Crystal & Space group & Case & Method & Remark & Result \\
\hline
alpha-quartz silica & - & complex formed by As at the Si position and interstitial F, charge +1, spin 1/2, about C1 symmetry, nucleus: Si with 4 O at 1.60 to 1.65 Å, 2.57 Å from the atom with the most spin & DD-PBE0 on HSE06 geometries & the isotropic part lacks core polarization & ²⁹Si isotropic hf coupling (A$_{xx}$ + A$_{yy}$ + A$_{zz}$)/3 14.4 MHz; anisotropic ²⁹Si hyperfine constant b (A∥ = a + 2b) -0.74 MHz \\
ordered In$_{0.75}$Al$_{0.25}$As & P$\bar{4}$3m & Hf at the Al position, ordered alloy, at the chemical-potential limit that minimizes the defect formation energy, μ_Hf = -1.63 eV and μ_Al = -0.49 eV referenced to the elements & r²SCAN+rVV10 with HSE06 band edges & not checked against measurements & formation energy in the +1 charge state with the Fermi level at the valence band maximum 0.74 eV; ΔH$_{f}$ (E$_{F}$ = E$_{VBM}$ + E$_{g}$/2) 1.26 eV \\
diffusion of the Ni vacancy along the coincidence interface of NiAl(110) with Ta-terminated WC-type TaN(0001) & - & 13:20 heterointerface supercell, azimuthal angle 16.1°, misfit strain of 1.5% and -0.6% accommodated in TaN & PBEsol & the same calculation in r2SCAN missed its lab check; an idealized interface; may depend on the cell's width & E$_{seg}$ relative to the same defect in bulk NiAl (negative = bound) -0.44 eV \\
an antiparallel bilayer of SnSe2 on ZrSe2 sliding from AbC AcB to AbC BaC stacking & - & sites lettered from the bottom, anions in capitals, strained to a common lattice & r²SCAN+rVV10 & not checked against measurements & a 3.804 Å; biaxial strain in the ZrSe$_{2}$ layer 0.32 %; biaxial strain in the SnSe$_{2}$ layer -0.32 %; change in the electrostatic potential rise from the vacuum below to the vacuum above -103.6 mV; out-of-plane 2D switchable polarisation (magnitude of ΔP$_{z}$/2) 0.459 pC/m; interlayer binding energy (in AbC AcB stacking) 16.77 meV/Å² \\
zirconium nitride (ZrN) & Fm$\bar{3}$m & Pt solute, element-rich limits at μ$_{i}$ = μ$_{i}$(pure element) or where a vacancy formation energy reaches zero, other compounds neglected & optB86b-vdW on r²SCAN geometries & the same calculation in r2SCAN missed its lab check & equilibrium activation energy for diffusion by the N vacancy mechanism, relative to its most stable site (Zr-rich limit) 3.46 eV; activation energy for N-vacancy-mediated diffusion at equilibrium under N-rich conditions, referenced to the most stable site 9.04 eV \\
cyclo[CH(O)CH$_{2}$CHCHCHCH]_ad + O_ad → cyclo[CCH$_{2}$CH(O)CHCHCH]_ad + OH_ad on the (110) surface of Mo & - & - & harmonic transition-state theory on rev-vdW-DF2 & this method missed its lab check on barriers & log10 of the forward rate coefficient in s⁻¹ per surface site at 200 °C, for unit coverages of the reactants -1.9; log10 of the forward rate coefficient in s⁻¹ per surface site at 300 °C, for unit coverages of the reactants 0.7; log10 of the forward rate coefficient in s⁻¹ per surface site at 400 °C, for unit coverages of the reactants 2.6; log10 of the site-normalized backward rate constant in s⁻¹ at unit coverages, 300 °C 7.0 \\
aluminum nitride (AlN) & - & Sn at the Al position, direction-averaged, q = -1, n$_{def}$ = 1e20 cm⁻³, carrier-phonon scattering not included & PBEsol (partly with r²SCAN force constants) + T-matrix and Boltzmann transport & the same calculation in r2SCAN missed its lab check on dopants that give free carriers; the defect's scattering is probably a little low & lattice thermal conductivity κ$_{L}$ at 300 K including only the force-constant perturbation of the defect 114 W/(m K) \\
symmetric Σ17 (530) tilt boundary about [001] in diamond-structured C & - & - & PBEsol & not checked against measurements & work of separation, W$_{sep}$ 8.35 J/m2 \\
β-Si$_{3}$N$_{4}$(0001) with NH$_{2}$ and NH coverages of 6.0 and 6.0 nm⁻² & - & band of the antisymmetric N-H stretch of weakly hydrogen-bonded NH2 bonded to Si (2 modes per cell) at the reacting site after the step N-H* + Hf(MeCp)2Me(OMe) → N-Hf(MeCp)2(OMe)* + CH4, simulation cell of 1.5 nm² & PBEsol & not checked against measurements; the product may have lower forms & out-of-plane IR intensity per cell 44 km/mol \\
clean (010) face of orthorhombic NiSi (Pnma, shortest axis b) & - & C atom (in C2H6Al; bonded to 2 H and Al, and to Si of the surface) of reacted AlMe3 (split into C2H6Al (on Ni and Si) and CH3 (on Si)), adsorption density 0.89 nm⁻² & RPBE ΔSCF on r²SCAN+rVV10 geometries & its lab check passed, but had no case like this; the thin slab distorts; the surface is metastable, as it has a lower form; other products may be lower & E$_{B}$(C 1s) (E$_{F}$ = 0, calibrated to one experimental line) 282.47 eV \\
3C-SiC & F-43m & interstitial C, in its lowest form at each charge & r²SCAN & not checked against measurements & (+/2+) charge transition level above the VBM 0.67 eV; shift per unit pressure of the (+2/+1) defect level measured from the valence band edge, E$_{T}$ − E$_{V}$ 4 meV/GPa; pressure coefficient of E$_{C}$ − ε(+2/+1) -7 meV/GPa \\
Tl-substituted Si (Fd-3m, dopant site fraction 3.12%, dopant density 1.5×10²¹ cm⁻³) & - & non-SOC calculation, ordered array of neutral impurities, host at its undoped r2SCAN lattice constants & TASK on r²SCAN geometries & not checked against measurements & distance of the Fermi level below the top of the valence band when as many holes are added to the undoped host's rigid bands 0.445 eV; density of states at E$_{F}$ with the host bands unperturbed and E$_{F}$ shifted to give the same hole concentration 5.7e+21 per eV per cm³ \\
lone yttrium adatom on suspended monolayer 1H-MoS$_{2}$ with one oxygen dopant replacing an S atom of the upper face & - & adsorbed from above, 81-atom sheet supercell & r²SCAN+rVV10 & - & E$_{HOMO}$ vs. vacuum level on the side with the atom -3.99 eV; E$_{LUMO}$ − E$_{vac}$ (atom side) -3.72 eV \\
amorphous InGaZnO4 of low density (4.75 g/cm³) & - & O atom (bonded to 1 Ga and 2 Zn; 3.89 Å from the defect) at interstitial H (charge -1; as a hydroxyl; nearest metals Ga at 2.4 Å, Ga at 2.5 Å, Zn at 2.5 Å, Zn at 3.2 Å and In at 3.4 Å) & LAK on r²SCAN geometries & such values missed their lab check; a learned potential made the glass; metals trap two of the electrons, and in HSE06 such forms are almost never as stable as charge +1; includes a lasting rearrangement of the glass; the sign means little, as η is near 1 & C_Q (e²qQ/h) of ¹⁷O 3.64 MHz \\
AlF$_{2}$I adsorbed on NiAl(110) exposing both Al and Ni atoms & - & - & optB88-vdW//rev-vdW-DF2 & the same calculation in rev-vdW-DF2 missed its lab check; a bond is so stretched that an adsorbate may be little more than its pieces & adsorption energy E$_{ads}$ (negative = bound) -2.03 eV; formation energy w.r.t. Al(s) + HF(g) + HI(g) + H$_{2}$(g) -5.71 eV \\
unsupported 10-cation-layer ZrO$_{2}$ (100) slab cleaved from the tetragonal P42/nmc phase & - & bare slab, Miller indices for a 3.6 × 3.6 × 5.2 Å cell & r²SCAN+rVV10 & not checked against measurements; it may have no barrier to the lower form; only metastable; the k-mesh can miss a band edge & electron affinity from the bulk CBM, averaged over both surfaces 2.42 eV \\